TaNi14In (space group P4/mmm) / DFT-r2SCAN / states at Fermi level with spin-orbit coupling: 1.00 per eV per atom
Ti3Pd4Sn (space group Pmma), 119Sn Mössbauer spectrum / DFT-r2SCAN / isomer shift against CaSnO3 or SnO2 (Sn): 1.41 mm/s / quadrupole splitting (Sn): -0.76 mm/s / field gradient Vzz (Sn): 8.47 ×10²¹ V/m² / field gradient's asymmetry (Sn): 0.70
Y₂Co₂Al (space group Cmmm) / DFT-r2SCAN / resistivity times mean free path along worst axis: 32.6 ×10⁻¹⁶ Ω m²
Hf₂Fe₅SiB₂ (space group P4/mbm) / DFT-r2SCAN / net spin moment (with spin-orbit coupling): 2.48 μB per formula unit
Er₄Po₃S₄ (space group C2/m) / r2SCAN+rVV10 / volume: 27.3 Å³ per atom
Cu₂MgTiS₄ (space group I4̄2m) / DFT-r2SCAN / nearest neighbours (Ti–S): 2.29 Å / nearest neighbours (Cu–S): 2.30 Å / nearest neighbours (Mg–S): 2.45 Å
Sr₂Au₄In₃Sn (space group P4̄m2) / DFT-r2SCAN / mean Bader charge (Sr): 1.46 e / mean Bader charge (Au): -1.08 e / mean Bader charge (In): 0.39 e / mean Bader charge (Sn): 0.23 e
BaCe(PO4)2 (space group C2/c) / r2SCAN with spin–orbit coupling / valence spin splitting: 0.00 meV / valence spin splitting coefficient α: 0.00 eV Å / conduction spin splitting: 0.00 meV / conduction spin splitting coefficient α: 0.00 eV Å
TiMoN₂ (space group P4/mmm) / DFT-HSE06 / calculated band gap: 0.00 eV
CPO2NF2 (space group I-4) / r2SCAN with spin–orbit coupling / r2SCAN gap with the coupling: 6.61 eV
SrCa₂TeO₆ (space group P2₁/c) / DFT-r2SCAN / nearest neighbours (Te–O): 1.92 Å / nearest neighbours (Ca–O): 2.34 Å / nearest neighbours (Sr–O): 2.37 Å
Mn₂Pt₅Ga (space group Pbam) / DFT-r2SCAN / net moment: 0.00 μB per atom
C₄H₆N₄O₄ (space group P1̄) / r2SCAN+rVV10 / electron density of states mass: 4.0 m_e / effective density of conduction states at 300 K: 2e+20 per cm³ / distance to the next conduction band: 0.20 eV / hole mass: 2.9 m_e / hole density of states mass: 3.8 m_e / effective density of valence states at 300 K: 1.9e+20 per cm³
YScIn₂O₆ (space group R3) / DFT-r2SCAN / elastic constant (C11): 285 GPa / elastic constant (C12): 153 GPa / elastic constant (C13): 114 GPa / elastic constant (C33): 218 GPa / elastic constant (C44): 68.1 GPa / elastic constant (C14): 6.6 GPa
tetradymite (Bi₁₄Te₁₃S₈) / r2SCAN+rVV10 / bulk modulus: 30 GPa
BaLa₂Ag (space group P4mm) / DFT-r2SCAN / energy of formation: -0.08 eV per atom